DFT results

Within AM05, the (010) surface of CoNiTe4 (C2/m) (5.7 Å film) (remark: doubtful: it includes the strain energy of another functional's geometry) is found to have a surface energy γ of 0.80 J m-2.
Ba3Fe2AlO9 (P-3m1) was studied in DFT (PBEsol), where its D(E) averaged from about 0.4 eV below to about 0.4 eV above EF equals 0.265 states/eV per atom, its spin polarization near EF equals 8.93 % and its highest spin moment of any atom equals 2.636 μB.
Within hybrid DFT (HSE06), AgCu2I4 (I-4) is found to have a D(E) averaged from about 0.4 eV below to about 0.4 eV above EF of 0.638 states/eV per atom.
P replacing O (PO) in NbO (Pm-3m) (16.7% P) was studied in OFR2, where its D(E) averaged from about 0.4 eV below to about 0.4 eV above EF equals 0.376 states/eV per atom.
A neutral H interstitial in ScRuRh2B (P4/mmm) (30-atom cell, from the pure elements) was studied in BEEF-vdW (remark: doubtful: it includes the strain energy of another functional's geometry), where its defect formation energy equals -0.18 eV.
Within MACE-MPA-0 (machine-learned potential), Zn2TaNb3N8 (R-3m) is found to have a formation enthalpy of -0.68 eV per atom.
The (110) surface of RhSn4 (I41/acd) (4.4 Å film) was studied in DFT (r2SCAN), where its work function φ equals 4.45 eV.
Fe2Pt2PdNi2 (1 0 0) (C2/m) (8.1 Å film) was studied in rMS-RPBEl (remark: doubtful: it includes the strain energy of another functional's geometry), where its surface energy γ equals 2.19 J m-2.